cubic TiMn₂Al (Fm3̄m, No. 225) by r²SCAN (remark: doubtful) → V/N 13.4 Å³ per atom
orthorhombic magnesium sesquicarbide (Pnnm, No. 58), (001) facet, 7.4 Å film by HSE → conduction band minimum below the vacuum level 2.28 eV
monoclinic ordered Hf₀.₆Zr₀.₄N (Cm, No. 8), neutral vacant nitrogen site (VN) (site 3 of 5), 30-atom cell, from the pure elements by TM (remark: doubtful: it includes the strain energy of another functional's geometry) → formation enthalpy 3.56 eV
cubic Ba₂CePtO₆ (Fm3̄m, No. 225), neutral vacant cerium site (VCe), 40-atom cell by PBEsol+SOC (remark: doubtful: the moment doesn't fit the electron count, so bands are partly filled on this k-mesh) → cell spin magnetic moment 2.64 μ_B, maximum spin magnetic moment on a single atom 0.323 μ_B, largest single-atom μ_orb (magnitude) 0.225 μ_B
tetragonal MgSc₂Sn₂ (P4/mbm, No. 127) by r²SCAN → D(E) averaged from about 0.4 eV below to about 0.4 eV above E_F 0.454 states/eV per atom
orthorhombic RbK₂I₃ (Immm, No. 71) by PET-OMat-S (machine-learned potential) → isotropic shear modulus μ (Hill approximation) 5.13 GPa, VRH-averaged elastic modulus E 13.05 GPa, VRH Poisson's ratio 0.273, longitudinal wave speed c_L in a polycrystal 2.297 km s⁻¹, v_t (polycrystal) 1.285 km s⁻¹, Debye temperature Θ_D from the average sound velocity 116.8 K
orthorhombic ordered Zr₀.₇₅Ti₀.₂₅N (Cmmm, No. 65) by GGA-PBEsol → D(E) averaged from about 0.4 eV below to about 0.4 eV above E_F 0.361 states/eV per atom
TaV₅W₆, (001) surface slab, about 13 Å thick ({110} on the underlying cubic axes), with Hf for the outermost V by GGA-PBEsol → D(E) averaged from about 0.2 eV below to about 0.2 eV above E_F 0.850 states/eV per atom